Simulation summary

| compound | symmetry | theory | result |
|---|---|---|---|
| cubic NiV3 | Pm-3n | r2SCAN | mean interband ε2 from 800 to 2500 nm 71 |
| monoclinic Y4N2Te2S | C2/m | HSE06 | computed band gap 1.58 eV |
| monoclinic Ni3Ag2F8 | C2/m | r2SCAN+U | magnetisation 0.40 T |
| orthorhombic Fe2La2S5 | Cmc21 | r2SCAN | electron density of states mass 5.9 m_e; effective density of conduction states at 300 K 3.6e+20 per cm³; distance to the next conduction band of its spin 0.13 eV; hole mass 1.7 m_e; hole density of states mass 3.8 m_e; effective density of valence states at 300 K 1.9e+20 per cm³ |
| monoclinic CeK2RbBr6 | P21/c | r2SCAN+U | quadrupole coupling size (K) 1.61 MHz; highest NQR line (K) 0.859 MHz |
| AlB12C2 | Cm | r2SCAN | Neel temperature 111 K; mean field temperature 129 K; Curie Weiss temperature -86 K; magnon bandwidth 111 meV; fastest magnon speed 66 km/s |
| tetragonal UCaNa2F8 | I-4m2 | r2SCAN+U shifted to the HSE06 gap | refractive index at long wavelengths 1.49; electronic permittivity 2.22; refractive index at 589 nm 1.50; birefringence at long wavelengths 0.014; birefringence at 589 nm 0.015; Abbe number 77 |
| K2NaSnAs2 | Ibam | r2SCAN+rVV10 | computed band gap 0.00 eV |
| tetragonal Rh2Y3 | I4/mcm | r2SCAN | volume 22.8 Å³ per atom |
| orthorhombic ScAgSe2 | P212121 | HSE06 | computed least direct gap 1.67 eV; computed band gap with spin-orbit coupling 1.67 eV |
| cubic NpPbK2O6 | Fm-3m | r2SCAN shifted to the HSE06 gap | refractive index at long wavelengths 2.18; electronic permittivity 4.74; refractive index at 589 nm 2.29; onset of direct absorption at 1 per μm 3.19 eV; computed onset above band gap 0.57 eV; onset of direct absorption at 10 per μm 3.55 eV |
| tetragonal SnZnK2O4 | I-4 | r2SCAN shifted to the HSE06 gap | onset of direct absorption at 1 per μm 3.50 eV; computed onset above band gap 0.04 eV; onset of direct absorption at 10 per μm 4.30 eV; direct absorption at 589 nm 0.00 per μm; efficiency of an ideal solar cell 0.5 μm thick by direct absorption 1.2 % |
| orthorhombic BiAg2Te3 | Cmcm | r2SCAN+rVV10 | electrons per atom (filled shells, Ag 4d) 9.8; band centre from the Fermi level (filled shells, Ag 4d) -4.13 eV; electrons per atom (filled shells, Bi 6s) 1.9; band centre from the Fermi level (filled shells, Bi 6s) -11.11 eV; electrons per atom (filled shells, Bi 6p) 2.7; electrons per atom (filled shells, Te 5s) 1.9 |
| monoclinic NiNbTaP | P21/m | r2SCAN | elastic constant (C44) 162 GPa; elastic constant (C55) 123 GPa; elastic constant (C66) 132 GPa; elastic constant (C15) -8.6 GPa; elastic constant (C25) -7.4 GPa; elastic constant (C35) 32.4 GPa |
| NaCl-type AgF | - | HSE06+SOC | electron density of states mass 0.43 m_e; effective density of conduction states at 300 K 7e+18 per cm³; hole mass 1.6 m_e; hole density of states mass 16 m_e; effective density of valence states at 300 K 1.6e+21 per cm³ |
| BaAg2SiTe2S2 | Fmm2 | r2SCAN+rVV10 shifted to the HSE06 gap | refractive index at 589 nm (along a) 2.87; refractive index at 589 nm (along b) 3.00; refractive index at 589 nm (along c) 2.75 |
| shandite-type Pb2Ni3Se2 | - | r2SCAN | mean interband ε2 from 800 to 2500 nm 29 |
| rhombohedral In3MnTl3Cl8 | R-3m | HSE06 | computed least direct gap 2.57 eV; computed band gap with spin-orbit coupling 2.46 eV |
| hexagonal Pd6TaHf | P63/mmc | r2SCAN | plasma frequency 2.92 eV; rms Fermi velocity 3.95 ×10⁵ m/s; resistivity times mean free path 27.1 ×10⁻¹⁶ Ω m²; lowest plasma frequency 2.23 eV; highest plasma frequency 3.20 eV; resistivity times mean free path along best axis 21.8 ×10⁻¹⁶ Ω m² |
| triclinic C20H10O18Sm2 | P-1 | r2SCAN+rVV10 | volume 10.2 Å³ per atom |
| HfCo2Ga5 | I4/mmm | r2SCAN | field gradient Vzz (Hf) 2.56 ×10²¹ V/m²; field gradient's asymmetry (Hf) 0.00; quadrupole coupling size (Hf) 209 MHz; highest NQR line (Hf) 44.7 MHz; field gradient Vzz (Co) -1.69 ×10²¹ V/m²; field gradient's asymmetry (Co) 0.00 |
| TaZn2Al | P4/mmm | r2SCAN | volume 14.9 Å³ per atom |
| orthorhombic BiGaSe3O9 | P212121 | r2SCAN | field gradient Vzz (Bi) -27.9 ×10²¹ V/m²; field gradient's asymmetry (Bi) 0.39; quadrupole coupling size (Bi) 285 MHz; highest NQR line (Bi) 46.9 MHz; field gradient Vzz (Ga) -4.02 ×10²¹ V/m²; field gradient's asymmetry (Ga) 0.12 |
| monoclinic Zn2Li3SbO6 | C2/m | r2SCAN | elastic constant (C46) -26.7 GPa |